Relaxed structures from a DFT study of these cases, among others:
- the reaction HF(g) → HF(surface, split or whole) on fluorinated bixbyite Y2O3(111), with 3.1 bridging F per nm², after adsorbing 0.5 HF per nm²
- the removal of one surface atom as YF3(g) on fluorinated bixbyite Y2O3(111), with 3.1 bridging F per nm², after adsorbing 0.5 HF per nm²
- the reaction HF(g) → HF(surface, split or whole) on fluorinated bixbyite Y2O3(111), with 3.1 bridging F per nm², after adsorbing 1.0 HF per nm²
- the removal of one surface atom as YF3(g) on fluorinated bixbyite Y2O3(111), with 3.1 bridging F per nm², after adsorbing 1.0 HF per nm²
- the removal of one surface atom as H2O(g) on fluorinated bixbyite Y2O3(111), with 3.1 bridging F per nm², after adsorbing 1.0 HF per nm²
- the reaction HF(g) → HF(surface, split or whole) on fluorinated bixbyite Y2O3(111), with 3.1 bridging F per nm², after adsorbing 2.1 HF per nm²
- the removal of one surface atom as YF3(g) on fluorinated bixbyite Y2O3(111), with 3.1 bridging F per nm², after adsorbing 2.1 HF per nm²
- the removal of one surface atom as H2O(g) on fluorinated bixbyite Y2O3(111), with 3.1 bridging F per nm², after adsorbing 2.1 HF per nm²

They can include metastable forms and reference structures, such as a clean host or a free molecule. Learned potentials proposed many of the starting structures, and made any amorphous part.

The surface at one coverage (F13HO66Y48), relaxed in r2SCAN+rVV10 with the first 43 atoms held:
128
Lattice="14.9658 0 0 -7.4829 12.9608 0 0 0 28" pbc="T T F"
F 4.047 0.017 2.001
F 12.923 3.493 2
F 5.474 9.456 2.006
F 0.049 6.609 2.212
F -1.782 9.61 2.212
F 1.732 9.696 2.212
O 3.622 6.319 2.573
O -3.82 6.661 2.574
O 0.197 12.935 2.573
O 10.936 0.109 2.799
O 9.258 3.16 2.781
O 2.113 3.43 2.799
O 5.593 3.358 2.781
O 7.597 6.435 2.781
O 9.4 9.412 2.8
Y -1.973 5.538 3.064
Y 3.67 8.479 3.064
Y -1.698 11.896 3.064
Y 3.773 2.04 3.223
Y 7.346 2.067 3.154
Y 11.31 2.242 3.223
Y 9.499 5.325 3.154
Y 5.602 5.561 3.154
Y 7.366 8.671 3.223
Y 0 8.637 3.348
Y 1.765 5.469 3.401
Y -3.626 8.694 3.401
Y 1.86 11.75 3.402
Y 0.272 2.369 3.498
Y -5.563 11.536 3.499
Y 5.291 12.004 3.497
O 1.866 0.789 3.745
O 13.347 1.215 3.743
O 7.237 10.947 3.746
O 5.519 0.789 4.097
O 11.52 4.381 4.097
O -0.263 4.499 4.071
O 5.409 7.783 4.095
O 3.713 10.479 4.072
O -3.451 10.934 4.072
O -1.658 7.551 4.281
O 1.77 7.746 4.28
O -0.112 10.617 4.281
O 7.587 2.31 5.302
O 5.693 5.234 5.305
O 9.17 5.429 5.309
O 11.053 1.949 5.473
O 3.645 2.414 5.475
O 7.75 8.588 5.473
O 2.046 5.173 5.624
O -4.03 8.605 5.633
O 1.982 12.146 5.617
O 0.293 2.249 5.674
O -5.67 11.564 5.672
O 5.384 12.082 5.667
Y 2.057 0.892 6.112
Y 13.167 1.329 6.111
Y 7.238 10.729 6.096
Y 5.618 1.335 6.187
Y 11.003 4.198 6.188
Y 5.825 7.417 6.175
Y 0.005 4.338 6.295
Y 7.485 4.308 6.327
Y -3.708 10.792 6.281
Y 3.708 10.799 6.269
Y 9.164 1.229 6.46
Y 3.966 4.41 6.465
Y 1.877 7.285 6.513
Y 9.315 7.326 6.475
Y -2.112 7.689 6.518
Y 0.238 10.947 6.508
F 7.49 12.929 6.835
O -0.229 6.511 6.909
O 1.965 9.509 6.904
O -1.721 9.901 6.897
O 4.029 0 7.002
O 12.948 3.486 7.003
O 5.47 9.476 6.981
O 7.207 0.059 7.186
O 11.283 6.229 7.212
O 3.936 6.697 7.189
O 5.799 3.226 7.385
O 9.276 3.405 7.378
O 7.372 6.315 7.388
O 13.081 0.935 8.391
O 1.77 1.169 8.389
O 7.614 10.778 8.438
O 0.273 4.143 8.542
O -4.017 10.645 8.544
O 3.777 11.123 8.529
O 9.559 0.859 8.566
O 3.466 4.27 8.577
O 9.329 7.867 8.623
O 0.231 10.648 8.848
O 1.645 7.459 8.866
O -1.857 7.826 8.864
Y 0.011 0.005 9.062
Y -0.224 6.248 9.133
Y 2.18 9.632 9.127
Y 5.56 9.928 9.127
Y -1.91 10.041 9.117
Y -1.768 3.154 9.213
Y -3.838 12.946 9.215
Y 3.646 6.408 9.403
Y -3.738 6.594 9.418
Y 0.117 12.914 9.406
Y 9.362 3.042 9.527
Y 5.47 3.325 9.54
Y 7.662 6.482 9.51
Y 11.317 0.183 9.583
Y 1.976 3.088 9.574
Y 9.272 9.774 9.572
O -2.095 5.215 9.834
O 4.071 8.555 9.841
O -1.914 12.16 9.832
O 7.364 2.186 9.905
O 9.383 5.26 9.9
O 5.722 5.505 9.936
O 3.849 1.991 10.119
O 11.336 2.328 10.126
F -0.057 1.979 10.339
F 5.789 11.905 10.347
F -5.699 12.025 10.349
O 7.26 8.64 10.42
F 1.928 5.224 10.584
F -3.961 8.661 10.616
F 2.023 12 10.573
H 6.825 8.57 11.277

The surface at one coverage (F14H2O66Y48), relaxed in r2SCAN+rVV10 with the first 43 atoms held:
130
Lattice="14.9658 0 0 -7.4829 12.9608 0 0 0 28" pbc="T T F"
F 4.047 0.017 2.001
F 12.923 3.493 2
F 5.474 9.456 2.006
F 0.049 6.609 2.212
F -1.782 9.61 2.212
F 1.732 9.696 2.212
O 3.622 6.319 2.573
O -3.82 6.661 2.574
O 0.197 12.935 2.573
O 10.936 0.109 2.799
O 9.258 3.16 2.781
O 2.113 3.43 2.799
O 5.593 3.358 2.781
O 7.597 6.435 2.781
O 9.4 9.412 2.8
Y -1.973 5.538 3.064
Y 3.67 8.479 3.064
Y -1.698 11.896 3.064
Y 3.773 2.04 3.223
Y 7.346 2.067 3.154
Y 11.31 2.242 3.223
Y 9.499 5.325 3.154
Y 5.602 5.561 3.154
Y 7.366 8.671 3.223
Y 0 8.637 3.348
Y 1.765 5.469 3.401
Y -3.626 8.694 3.401
Y 1.86 11.75 3.402
Y 0.272 2.369 3.498
Y -5.563 11.536 3.499
Y 5.291 12.004 3.497
O 1.866 0.789 3.745
O 13.347 1.215 3.743
O 7.237 10.947 3.746
O 5.519 0.789 4.097
O 11.52 4.381 4.097
O -0.263 4.499 4.071
O 5.409 7.783 4.095
O 3.713 10.479 4.072
O -3.451 10.934 4.072
O -1.658 7.551 4.281
O 1.77 7.746 4.28
O -0.112 10.617 4.281
O 7.604 2.311 5.288
O 5.703 5.227 5.285
O 9.163 5.421 5.292
O 11.071 1.96 5.471
O 3.642 2.39 5.471
O 7.736 8.602 5.471
O 2.042 5.147 5.611
O -4.045 8.619 5.627
O 2.009 12.152 5.62
O 0.291 2.257 5.691
O -5.666 11.561 5.696
O 5.362 12.078 5.688
Y 2.057 0.883 6.128
Y 13.165 1.329 6.115
Y 7.231 10.727 6.115
Y 5.627 1.324 6.185
Y 11.002 4.215 6.174
Y 5.818 7.41 6.17
Y 7.478 4.31 6.301
Y 0.02 4.369 6.308
Y -3.688 10.779 6.321
Y 3.686 10.766 6.293
Y 9.182 1.242 6.44
Y 3.977 4.391 6.43
Y 9.298 7.326 6.446
Y 1.896 7.243 6.496
Y -2.151 7.697 6.503
Y 0.264 10.974 6.501
O -0.263 6.545 6.915
O 1.942 9.452 6.914
O -1.668 9.905 6.916
F 7.459 12.937 6.862
O -1.998 3.504 7.007
O 5.447 9.471 7.003
O -3.44 12.943 7.021
O 3.971 6.648 7.15
O 7.256 0.123 7.174
O 11.232 6.21 7.176
O 5.813 3.216 7.358
O 9.271 3.427 7.365
O 7.363 6.304 7.37
O 1.769 1.134 8.407
O 13.042 0.994 8.46
O 3.481 4.204 8.521
O 7.583 10.774 8.457
O 9.68 0.975 8.562
O 0.288 4.219 8.608
O 9.287 7.865 8.576
O -3.947 10.586 8.617
O 3.691 11.087 8.608
O 1.723 7.247 8.759
O -2.061 7.828 8.77
O 0.362 10.822 8.759
Y -7.473 12.951 9.082
Y -1.622 3.24 9.156
Y -0.322 6.464 9.165
Y 2.03 9.41 9.169
Y 5.506 9.884 9.151
Y -1.692 10.007 9.168
Y -3.805 12.886 9.231
Y 3.678 6.328 9.391
Y 11.149 6.599 9.396
Y 0.147 12.959 9.401
Y 9.299 3.07 9.48
Y 5.456 3.308 9.508
Y 7.639 6.486 9.49
Y 11.306 0.072 9.582
Y 2.019 3.071 9.592
Y 9.278 9.75 9.575
O -2.142 5.218 9.836
O 4.019 8.495 9.835
O -1.845 12.153 9.828
O 7.38 2.238 9.874
O 9.341 5.235 9.903
O 5.746 5.464 9.911
O 3.875 1.946 10.11
F 0.011 8.635 10.261
F -0.038 1.992 10.354
O 11.362 2.374 10.418
O 7.217 8.625 10.409
F 5.763 11.883 10.362
F -5.708 12.005 10.352
F 2.288 5.049 10.74
F 1.981 12.406 10.749
F -4.247 8.444 10.756
H 11.481 2.741 11.301
H 6.838 8.54 11.29

The surface at one coverage (F16H4O66Y48), relaxed in r2SCAN+rVV10 with the first 43 atoms held:
134
Lattice="14.9658 0 0 -7.4829 12.9608 0 0 0 28" pbc="T T F"
F 4.047 0.017 2.001
F 12.923 3.493 2
F 5.474 9.456 2.006
F 0.049 6.609 2.212
F -1.782 9.61 2.212
F 1.732 9.696 2.212
O 3.622 6.319 2.573
O -3.82 6.661 2.574
O 0.197 12.935 2.573
O 10.936 0.109 2.799
O 9.258 3.16 2.781
O 2.113 3.43 2.799
O 5.593 3.358 2.781
O 7.597 6.435 2.781
O 9.4 9.412 2.8
Y -1.973 5.538 3.064
Y 3.67 8.479 3.064
Y -1.698 11.896 3.064
Y 3.773 2.04 3.223
Y 7.346 2.067 3.154
Y 11.31 2.242 3.223
Y 9.499 5.325 3.154
Y 5.602 5.561 3.154
Y 7.366 8.671 3.223
Y 0 8.637 3.348
Y 1.765 5.469 3.401
Y -3.626 8.694 3.401
Y 1.86 11.75 3.402
Y 0.272 2.369 3.498
Y -5.563 11.536 3.499
Y 5.291 12.004 3.497
O 1.866 0.789 3.745
O 13.347 1.215 3.743
O 7.237 10.947 3.746
O 5.519 0.789 4.097
O 11.52 4.381 4.097
O -0.263 4.499 4.071
O 5.409 7.783 4.095
O 3.713 10.479 4.072
O -3.451 10.934 4.072
O -1.658 7.551 4.281
O 1.77 7.746 4.28
O -0.112 10.617 4.281
O 7.568 2.308 5.29
O 5.665 5.245 5.28
O 9.172 5.413 5.287
O 11.067 1.953 5.479
O 3.646 2.392 5.489
O 7.73 8.615 5.466
O 2.055 5.158 5.613
O -4.04 8.611 5.599
O 2.009 12.142 5.623
O 0.327 2.265 5.674
O -5.687 11.547 5.683
O 5.369 12.08 5.693
Y 2.057 0.871 6.087
Y 13.174 1.335 6.082
Y 7.218 10.733 6.119
Y 5.612 1.334 6.236
Y 10.994 4.194 6.229
Y 5.82 7.426 6.18
Y 7.469 4.337 6.281
Y 0.02 4.373 6.276
Y -3.71 10.737 6.298
Y 3.692 10.773 6.311
Y 9.166 1.253 6.424
Y 9.297 7.322 6.407
Y 3.978 4.392 6.452
Y 1.913 7.264 6.482
Y -2.132 7.659 6.473
Y 0.241 10.964 6.503
F -0.007 0.035 6.876
O -1.928 3.465 6.916
O -0.21 6.544 6.918
O 1.915 9.481 6.93
O -1.691 9.841 6.944
O -3.513 12.878 6.932
O 5.448 9.469 7.028
O 7.285 0.099 7.128
O 11.254 6.246 7.092
O 3.97 6.625 7.188
O 5.813 3.307 7.345
O 9.179 3.404 7.343
O 7.368 6.339 7.358
O 7.612 10.858 8.407
O 13.009 1.023 8.461
O 1.847 1.154 8.477
O 9.426 7.828 8.527
O 9.613 0.982 8.584
O 3.452 4.093 8.586
O 0.169 4.22 8.615
O -3.901 10.652 8.636
O 3.655 11.079 8.611
F 11.304 4.205 8.723
O 1.74 7.312 8.734
F 5.444 1.071 8.758
O -2.014 7.681 8.777
O 0.212 10.857 8.796
Y -1.76 3.175 9.108
Y -3.865 12.831 9.121
Y 7.474 12.945 9.088
Y -0.18 6.474 9.179
Y 2.025 9.491 9.174
Y -1.759 9.83 9.181
Y 5.586 9.812 9.229
Y 7.602 0.119 9.334
Y 11.062 6.534 9.318
Y 3.68 6.366 9.394
Y 9.371 3.18 9.496
Y 5.504 3.288 9.482
Y 7.561 6.579 9.524
Y 11.252 0.039 9.58
Y 1.846 3.156 9.581
Y 9.169 9.677 9.577
O 3.963 8.505 9.845
O 5.692 5.432 9.882
O 7.451 2.328 10.001
O 9.26 5.333 10.034
O 7.262 8.655 10.118
F -0.104 2.013 10.347
F 0.004 8.609 10.288
F 5.764 11.902 10.337
F -5.717 12.006 10.346
O -1.891 5.27 10.373
O -1.944 11.94 10.363
O 3.687 2.041 10.597
O 11.361 2.227 10.568
F 1.997 5.196 10.623
F -4.087 8.488 10.641
F 1.898 12.335 10.696
H -1.884 5.258 11.333
H -1.967 11.912 11.324
H 3.782 1.862 11.536
H 11.454 2.384 11.511

The surface at one coverage (F18H6O66Y48), relaxed in r2SCAN+rVV10 with the first 43 atoms held:
138
Lattice="14.9658 0 0 -7.4829 12.9608 0 0 0 28" pbc="T T F"
F 4.047 0.017 2.001
F 12.923 3.493 2
F 5.474 9.456 2.006
F 0.049 6.609 2.212
F -1.782 9.61 2.212
F 1.732 9.696 2.212
O 3.622 6.319 2.573
O -3.82 6.661 2.574
O 0.197 12.935 2.573
O 10.936 0.109 2.799
O 9.258 3.16 2.781
O 2.113 3.43 2.799
O 5.593 3.358 2.781
O 7.597 6.435 2.781
O 9.4 9.412 2.8
Y -1.973 5.538 3.064
Y 3.67 8.479 3.064
Y -1.698 11.896 3.064
Y 3.773 2.04 3.223
Y 7.346 2.067 3.154
Y 11.31 2.242 3.223
Y 9.499 5.325 3.154
Y 5.602 5.561 3.154
Y 7.366 8.671 3.223
Y 0 8.637 3.348
Y 1.765 5.469 3.401
Y -3.626 8.694 3.401
Y 1.86 11.75 3.402
Y 0.272 2.369 3.498
Y -5.563 11.536 3.499
Y 5.291 12.004 3.497
O 1.866 0.789 3.745
O 13.347 1.215 3.743
O 7.237 10.947 3.746
O 5.519 0.789 4.097
O 11.52 4.381 4.097
O -0.263 4.499 4.071
O 5.409 7.783 4.095
O 3.713 10.479 4.072
O -3.451 10.934 4.072
O -1.658 7.551 4.281
O 1.77 7.746 4.28
O -0.112 10.617 4.281
O 7.583 2.31 5.322
O 5.692 5.262 5.31
O 9.174 5.397 5.312
O 11.089 1.931 5.466
O 3.595 2.394 5.457
O 7.743 8.627 5.459
O 2.02 5.18 5.605
O -4.024 8.609 5.604
O 2.009 12.132 5.608
O 0.313 2.26 5.681
O -5.688 11.541 5.68
O 5.373 12.092 5.683
Y 2.058 0.877 6.077
Y 13.176 1.333 6.078
Y 7.223 10.732 6.079
Y 11.004 4.194 6.21
Y 5.84 7.421 6.207
Y 5.608 1.315 6.255
Y 0.014 4.381 6.272
Y -3.698 10.747 6.279
Y 3.683 10.78 6.277
Y 9.172 1.239 6.423
Y 3.961 4.405 6.383
Y 9.308 7.315 6.409
Y 7.473 4.31 6.518
Y 1.897 7.317 6.47
Y -2.115 7.647 6.475
Y 0.204 10.947 6.463
O -1.93 3.466 6.935
O -0.162 6.559 6.948
O -1.718 9.81 6.947
O -3.521 12.886 6.912
F -7.476 12.957 6.915
O 1.887 9.544 6.962
O 5.449 9.52 6.959
O 7.294 0.05 7.07
O 11.253 6.254 7.127
O 3.905 6.633 7.128
O 5.644 3.264 7.227
O 9.318 3.317 7.307
O 7.457 6.409 7.303
O 13.013 1.003 8.466
O 1.869 1.21 8.461
O 7.588 10.757 8.465
O 0.183 4.224 8.595
O 3.538 4.239 8.644
O 9.377 7.826 8.626
O -3.905 10.693 8.6
O 3.759 11.014 8.582
O 9.497 0.931 8.666
F 11.29 4.21 8.779
O 1.829 7.464 8.774
O -1.939 7.639 8.767
O 0.098 10.845 8.78
O 5.571 1.113 8.895
F 5.662 7.568 8.872
O 7.38 4.261 8.959
Y -1.763 3.173 9.108
Y 5.619 9.817 9.114
Y -7.463 12.953 9.101
Y -3.743 12.952 9.102
Y -0.086 6.483 9.211
Y 1.908 9.702 9.226
Y -1.848 9.773 9.21
Y 7.458 0.038 9.269
Y 3.668 6.423 9.309
Y 11.14 6.535 9.339
Y 5.524 3.228 9.378
Y 1.869 3.193 9.549
Y 9.278 3.315 9.474
Y 7.641 6.388 9.469
Y 11.231 0.031 9.55
Y 9.327 9.757 9.554
O 9.46 5.441 10.24
F -0.073 2.017 10.327
F 0.004 8.644 10.326
F -2 11.803 10.3
F 5.784 11.871 10.321
F -5.704 12.027 10.329
O -1.82 5.279 10.373
O 3.807 8.732 10.374
F 7.653 2.019 10.504
F 1.865 5.335 10.525
F -3.804 8.687 10.525
F 2.039 11.805 10.548
O 11.381 2.168 10.566
O 5.436 5.458 10.58
O 7.423 8.753 10.571
O 3.587 2.121 10.653
H -1.856 5.238 11.332
H 3.83 8.788 11.332
H 11.465 2.353 11.505
H 5.38 5.435 11.538
H 7.232 8.758 11.513
H 3.711 1.894 11.577

The surface at one coverage (F20H8O66Y48), relaxed in r2SCAN+rVV10 with the first 43 atoms held:
142
Lattice="14.9658 0 0 -7.4829 12.9608 0 0 0 28" pbc="T T F"
F 4.047 0.017 2.001
F 12.923 3.493 2
F 5.474 9.456 2.006
F 0.049 6.609 2.212
F -1.782 9.61 2.212
F 1.732 9.696 2.212
O 3.622 6.319 2.573
O -3.82 6.661 2.574
O 0.197 12.935 2.573
O 10.936 0.109 2.799
O 9.258 3.16 2.781
O 2.113 3.43 2.799
O 5.593 3.358 2.781
O 7.597 6.435 2.781
O 9.4 9.412 2.8
Y -1.973 5.538 3.064
Y 3.67 8.479 3.064
Y -1.698 11.896 3.064
Y 3.773 2.04 3.223
Y 7.346 2.067 3.154
Y 11.31 2.242 3.223
Y 9.499 5.325 3.154
Y 5.602 5.561 3.154
Y 7.366 8.671 3.223
Y 0 8.637 3.348
Y 1.765 5.469 3.401
Y -3.626 8.694 3.401
Y 1.86 11.75 3.402
Y 0.272 2.369 3.498
Y -5.563 11.536 3.499
Y 5.291 12.004 3.497
O 1.866 0.789 3.745
O 13.347 1.215 3.743
O 7.237 10.947 3.746
O 5.519 0.789 4.097
O 11.52 4.381 4.097
O -0.263 4.499 4.071
O 5.409 7.783 4.095
O 3.713 10.479 4.072
O -3.451 10.934 4.072
O -1.658 7.551 4.281
O 1.77 7.746 4.28
O -0.112 10.617 4.281
O 7.567 2.299 5.297
O 5.652 5.237 5.321
O 9.157 5.406 5.312
O 3.705 2.385 5.423
O 11.064 1.939 5.484
O 7.738 8.605 5.485
O 0.247 2.192 5.628
O 2.082 5.244 5.558
O -4.04 8.631 5.616
O 1.984 12.138 5.609
O -5.678 11.577 5.696
O 5.369 12.082 5.68
Y 2.06 0.967 6.129
Y 13.174 1.329 6.077
Y 7.23 10.745 6.079
Y 5.615 1.345 6.205
Y 5.82 7.406 6.21
Y 11.019 4.177 6.285
Y 0.121 4.316 6.319
Y -3.696 10.775 6.274
Y 3.675 10.781 6.265
Y 9.162 1.236 6.412
Y 7.451 4.303 6.36
Y 9.314 7.308 6.42
Y 3.916 4.367 6.502
Y 1.907 7.312 6.462
Y -2.087 7.649 6.458
Y 0.19 10.959 6.468
O -1.899 3.456 6.91
O 5.437 9.521 6.937
O 1.875 9.555 6.946
O -1.723 9.818 6.949
F 7.463 12.944 6.943
O -0.137 6.544 6.954
O -3.471 12.934 6.999
O 11.267 6.287 7.068
O 7.276 0.084 7.155
F 1.991 3.207 7.233
O 3.912 6.622 7.177
O 9.2 3.308 7.31
O 5.736 3.253 7.366
O 7.433 6.322 7.36
O 12.985 0.99 8.485
O 7.588 10.716 8.478
O 9.591 0.929 8.631
O 1.832 1.003 8.552
O -3.925 10.674 8.585
O 3.751 10.999 8.582
O 0.066 4.292 8.7
O 9.376 7.728 8.68
O 11.221 4.244 8.846
O 3.675 4.327 8.845
O 1.833 7.487 8.778
O -1.956 7.625 8.764
F 5.686 7.627 8.825
O 0.102 10.812 8.762
F 5.6 1.11 8.982
Y -1.857 3.23 9.11
Y 5.605 9.837 9.092
Y 7.48 12.935 9.136
F 7.513 4.291 9.192
Y -0.072 6.474 9.232
Y 1.902 9.674 9.208
Y -1.855 9.758 9.218
Y -3.834 12.875 9.167
Y 11.243 6.417 9.275
Y 0.12 12.923 9.342
Y 9.478 3.106 9.439
Y 1.833 3.179 9.424
Y 3.676 6.47 9.373
Y 7.581 6.556 9.485
Y 5.463 3.31 9.571
Y 9.349 9.723 9.562
Y 3.816 12.958 9.561
F -0.068 2.008 10.294
F -1.839 5.396 10.34
F -0.013 8.659 10.333
O 3.825 8.759 10.385
O -1.962 11.844 10.397
F 5.761 11.828 10.361
F -5.695 11.901 10.397
O 7.813 1.897 10.548
O 3.56 1.983 10.487
F 1.834 5.367 10.479
O 5.612 5.682 10.525
F -3.78 8.749 10.54
F 1.959 11.84 10.497
O 11.355 2.06 10.644
O 9.393 5.543 10.593
O 7.439 8.711 10.579
H 7.276 2.233 11.283
H 3.865 8.801 11.344
H 3.928 2.074 11.374
H 5.664 5.186 11.356
H -2 11.871 11.357
H 7.197 8.709 11.508
H 11.427 2.239 11.585
H 9.447 5.548 11.552
F 5.769 3.222 11.72
